Simulation summary

magnesium oxide, Na atom occupying a Mg lattice site (Na(Mg)), charge -1, atom: Mg with 6 O at 2.00 to 2.11 Å, 4.2 Å from the defect by r2SCAN ΔSCF (remark: such values missed their lab check, which had only other elements; the frozen core may make Mg's shifts 10 to 20% too large) -> Mg 2p binding energy shift with respect to the pristine bulk -0.54 eV, Mg 2p BE shift due to initial-state effects, relative to the perfect lattice -0.53 eV, final-state term of the Mg 2p CLS (referenced to the defect-free bulk) -0.01 eV
α-cristobalite SiO2(101) with 4.9 single silanols per nm², band of the antisymmetric B-O stretch of OH bonded to B (one mode per cell) at the reacting site before the step B-O-H* + HfCl4 → B-O-HfCl3* + HCl (earlier: BCl3 binds at O-H and loses Cl as HCl, then H2O replaces the grafted group's Cl with OH, releasing HCl (twice)), 1.6 nm² cell by rev-vdW-DF2 (remark: such values missed their lab check in r2SCAN+rVV10) -> harmonic frequency ω 1338 cm-1
decomposition step of surface-bound cyclic CCH₂CH₂CHCHCH₂CH₂CH to cyclic CCCH₂CH₂CHCHCH₂CH₂ plus adsorbed H on Ir(100) by harmonic transition-state theory on rev-vdW-DF2 (remark: this method missed its lab check on barriers) -> 200 °C forward rate constant, log10(k/s⁻¹) 12.7, 300 °C forward rate constant, log10(k/s⁻¹) 12.8, 400 °C forward rate constant, log10(k/s⁻¹) 12.8, log10 of the site-normalized backward rate constant in s⁻¹ at unit coverages, 300 °C 4.8
MgZnO₂ in space group Pmc2₁ doped to 2.6×10²¹ cm⁻³ with W on the Zn sublattice (12.5% of sites), ordered alloy, periodic array of neutral dopants, at the undoped r2SCAN lattice, site symmetry m, no spin-orbit coupling by r2SCAN (remark: not checked against measurements; the host is distorted throughout the cell; another form is close in energy, and other methods may prefer it) -> M_tot per dopant 2 Bohr magnetons, W magnetic moment 1.45 Bohr magnetons, magnetic moment on the nearest neighbors of W 0.13 Bohr magnetons
monoclinic HfO2 (P21/c), Nb on Hf's site next to a vacancy of O, charge +1, on the O site with 4 Hf at 2.14 to 2.25 Å, atom: O with 1 Nb at 1.93 Å and 2 Hf at 2.13 to 2.19 Å, 1.9 Å from the defect by HSE06 ΔSCF on r2SCAN geometries (remark: such values missed their lab check) -> oxygen 1s core-electron binding energy minus its value at the same site in the defect-free lattice 0.57 eV, ΔEB(O 1s) relative to the perfect-crystal O site average 0.31 eV
6-layer MoS₂ film with layer sequence AbA BcB AbA BcB CaC AbA (anion sites in capitals, lettered from the bottom), sites lettered from the bottom, anions in capitals by HSE06 on r2SCAN+rVV10 geometries (remark: not checked against measurements) -> VB edge position at Γ relative to E_vac on the upper side -5.833 eV, wavefunction weight on layer 1 from the bottom at the valence band edge Ev 1 %, wavefunction weight on layer 2 from the bottom at the valence band edge Ev 6 %, wavefunction weight on layer 3 from the bottom at the valence band edge Ev 15 %, wavefunction weight on layer 4 from the bottom at the valence band edge Ev 31 %, wavefunction weight on layer 5 from the bottom at the valence band edge Ev 36 %
isolated slab with 8 metal-atom layers built from bulk ferroelectric Pca21 ZrO₂ in the (011) orientation, polar axis c, with 1 HF taken up on each face per 38 Å² cell by r2SCAN on r2SCAN+rVV10 geometries (remark: not checked against measurements; includes the effect of the field from its faces' net charge; the bare film is only metastable; it may have no barrier to the lower form; only metastable) -> adsorption energy per HF relative to the bare film (negative if favorable) -2.468 eV
H interstitial near the amorphous Al₂O₃/bixbyite In₂O₃(001) interface, 2.6 Å into the bixbyite In2O3 from interface 2, bonded to 1 O at charge +1, bonded to 1 Al + 1 In at charge -1 by HSE06 (remark: one site in one model; a metastable level; not converged with the cell's size; its depth differs with its charge; this method missed its lab check; includes rebonding) -> vertical level above valence band of bixbyite In2O3 (charge 0 to -1) 3.42 eV, E_rel (q: 0 → -1, after the vertical transition) 1.98 eV, vertical level above valence band of bixbyite In2O3 (charge -1 to 0) 0.49 eV, E_rel (q: -1 → 0, after the vertical transition) 0.95 eV, configuration coordinate displacement ΔQ for the 0/-1 transition 14.6 amu^½ Å
F loss from WF₆* to give WF₅* and F* on the Si-terminated (112) facet of tetragonal-phase WSi₂ already carrying 6.4 Cl adatoms per nm², 1.24 nm² cell by RPBE//rev-vdW-DF2 (remark: the layer has a lower arrangement that the search missed; the surface itself rearranges; may include a further rebuilding of the surface) -> apparent activation energy relative to the gas-phase reactant 0.87 eV
the aqueous cleavage of the Si-H bond of Si-H on the dimer of a nine-atom cage cut from Si(100) and capped with H (a cluster model of silicon) by F⁻, 3 further explicit waters, etchant at 1 mol/L, associative path by ωB97M-V/SMD//B3LYP-D4 (remark: this method missed its lab check) -> gas-phase electronic contribution to the activation free energy at 25 °C 6.5 kJ/mol, continuum solvation contribution to the Gibbs energy of activation at 25 °C 82.8 kJ/mol, ZPE part of the Gibbs barrier (25 °C) -8.6 kJ/mol, thermal enthalpy part of the Gibbs energy barrier at 25 °C -0.4 kJ/mol, −TΔS contribution to ΔG‡ at 25 °C 58.2 kJ/mol
fluorinated anatase TiO2(101), with 10.3 F per nm², reaction Ti* + 4 F* + HI(g) → Ti vacancy + TiF3I(g) + HF(g) at a top Ti atom (originally bonded to 4 O and 2 F), 1.16 nm² cell by HSE06-D3(BJ)//r2SCAN+rVV10 (remark: r2SCAN+rVV10 missed its lab check on which materials etch) -> overall reaction energy per atom removed 3.89 eV
rupture of the B-O bond in the BSG cluster model B(OH)F-OSi(OH)₃ by HF with HCl (aq), 3 further explicit waters, etchant at 1 mol/L, its parts already together, associative path by r2SCAN-D4/SMD//B3LYP-D4 (remark: this method missed its lab check; the change with temperature is unreliable; rough, as its top isn't a saddle) -> log10 of the per-bond transition state theory rate in s⁻¹ at 80 °C with 1 M preformed etchant complex 7.5
β-Si₃N₄(0001) surface with 6.0 NH₂/nm² and 6.0 NH/nm², reaction N-H* + AlMeCl2 → N-AlCl2* + CH4 (first ligand exchange), 1.50 nm² cell by HSE06-D3(BJ)//r2SCAN+rVV10 -> slab ε_LUMO referenced to the vacuum level (after the step, any evolved gas removed) -1.36 eV
single Sc atom on freestanding 1T-PtS₂ monolayer with one S vacancy in the top S layer by rev-vdW-DF2 on r2SCAN+rVV10 geometries (remark: the same calculation in r2SCAN+rVV10 missed its lab check) -> transition-state energy for penetration relative to the free atom -4.00 eV, energy relative to an adatom on the pristine sheet at the transition state for passing through 0.34 eV
a-GaZnO (Ga:Zn = 1:5), O atom (bonded to 4 Zn; 2.24 Å from the defect) at an O vacancy holding two H (charge +2; as one H on metal and a hydroxyl; the missing O was bonded to 1 Ga and 3 Zn; nearest metals Ga at 1.7 Å, Zn at 2.1 Å, Zn at 2.1 Å, Zn at 2.3 Å and Zn at 3.4 Å) by LAK on r2SCAN geometries (remark: such values missed their lab check; a learned potential made the glass; the sign means little, as η is near 1) -> ¹⁷O QCC (C_Q) 2.09 MHz
gas-phase reaction [GaCl2(OAc)]2 → 2 GaCl2(OAc) by a collision-limit estimate on ωB97M-V//PBE0-D3(BJ) (remark: not checked against measurements) -> log10 of the upper limit to the high-pressure-limit rate constant (s⁻¹) at 200 °C 7.5, log10 of the upper limit to the high-pressure-limit rate constant (s⁻¹) at 300 °C 9.7, log10 of the upper limit to the high-pressure-limit rate constant (s⁻¹) at 400 °C 11.2
Cu at the Σ3 (111)[11̄0] STGB of W (bcc), interstitial, 5.75 solute atoms per nm² by LAK + Landauer transport (remark: the same calculation in r2SCAN missed its lab check on pure metals' clean boundaries; may not be converged) -> impurity-induced excess boundary resistance (resistance × area) -0.53 fΩ m², resistance-area product 1.15 fΩ m², average electron reflection coefficient 45.8 %, Landauer conductance per unit area 0.3999 ×10¹⁵ S/m²
amorphous SiC:H with a hydrogen content of 42 at.% (simulation cell Si₄₀C₄₄H₆₀), reaction Si-C + HBr → Si-Br + H-C of one molecule with one Si-C bond, at one 1.88 Å bond picked for a low transition state, with the attacked Si bonded to 3 C and 1 Si, and the leaving C to 2 H and 2 Si at angles of 111°, 111° and 112° to the bond by transition-state theory on r2SCAN+rVV10 (remark: not checked against measurements; the glass is a bond-switching model; no tunnelling or back reaction) -> log10 of the attempt frequency in s⁻¹ at 900 °C, including the zero-point energy factor 13.0
ruthenium (P6₃/mmc), ordered substitutional alloy with Ta occupying 1/16 of the Ru sites, neutral Ru15Ta cell of symmetry P-6m2, in tension along [0001], other stresses relaxed by r2SCAN (remark: run without spin, though a magnetic state lies lower at the highest stress) -> E_strain at tensile strain ε = 1% 2.3 meV atom⁻¹, E_strain at tensile strain ε = 2.5% 14.1 meV atom⁻¹, E_strain at tensile strain ε = 5% 53.6 meV atom⁻¹, E_strain at tensile strain ε = 7.5% 113.9 meV atom⁻¹, E_strain at tensile strain ε = 8.8% 150.4 meV atom⁻¹, E_strain at tensile strain ε = 10% 190.2 meV atom⁻¹
Si dangling bond back-bonded to two Si and one O near the Al₂O₃/Si(001) interface, 0.6 Å into the Si from interface 2, the lower (001) face of Si against Al2O3, total charge 0, reaction: Si-H + H2O → Si-OH + H2 by r2SCAN + harmonic transition-state theory (remark: one path at one site in one model; only H's modes are counted; no tunnelling; not checked against measurements) -> factor by which the forward reaction is faster with hydrogen than with deuterium at 125 °C 2.9, factor by which the forward reaction is faster with hydrogen than with deuterium at 400 °C 1.9, factor by which the reverse reaction is faster with hydrogen than with deuterium at 125 °C 1.5, factor by which the reverse reaction is faster with hydrogen than with deuterium at 400 °C 1.6
theta-Al2O3 (C2/m), Ga on Al's site next to a vacancy of O, charge +1, spin 1/2, on the Al site with 4 O at a mean 1.77 Å and the O site with 3 Al at a mean 1.83 Å, about Cs symmetry, nucleus: O with 3 Al at 1.75 to 1.89 Å, 3.12 Å from the atom with the most spin, mean of 2 alike by PBEsol on HSE06 geometries (remark: this charge is never the stable one) -> a_iso(¹⁷O) -8.70 MHz, electron–nuclear dipolar coupling constant T for ¹⁷O (A∥ = A_iso + 2T) -2.84 MHz, ¹⁷O quadrupolar coupling constant CQ 2.49 MHz, spin density integrated over the atom's Voronoi cell 0.026 electrons
polar orthorhombic (Pca21) HfO2 with Ba on 3.12% of the cation sites and W on 3.12% of the cation sites, stress-free, one quasi-random Hf30BaWO64 cell, lowest unconstrained path found for polarization reversal in 32 formula units by r2SCAN (remark: not checked against measurements) -> activation barrier for ferroelectric switching 42.8 meV per formula unit
SiMe3(NMe2) adsorbed on bare Si(111), with adatoms and rest atoms (2×2), coverage 0.65 per nm², intact by ωB97M-V//r2SCAN+rVV10 (remark: the same calculation in r2SCAN+rVV10 missed its lab check) -> ΔE_ads (negative means binding) -1.83 eV
Nb4N3 (I4/mmm, No. 139), Ag dopant on a N site, most stable of the symmetry-inequivalent sites, chemical-potential limits from the pure elements or the onset of spontaneous vacancies, other compounds neglected by PBEsol on r2SCAN geometries (remark: not checked against measurements) -> solution energy of Ag under Nb-rich conditions, relative to bulk Ag 5.99 eV, solution energy of Ag under N-rich conditions, relative to bulk Ag 8.70 eV